Calculated properties

compound; space group; case; functional; remark; result
InGaAlN3; P3m1, #156; -; PET-OMat-S (machine-learned potential); -; lowest optical phonon frequency at Γ (imaginary shown as negative) 96.44 1/cm
YPaO4 (110); I4_1/amd, #141; t_film = 5.7 Å; PBEsol; -; surface energy γ 1.39 J/m2
AlInGa2Sb3As; Pm, #6; -; HSE06; doubtful: the step to a band edge, which was taken from another method's bands, may not hold here; computed band gap 0.00 eV
AlNbCSi; R3m, #160; neutral antisite Si on the Al sublattice, cell size N_atoms = 28; PBEsol; -; DOS near E_F (about ±0.4 eV) 0.281 states/eV per atom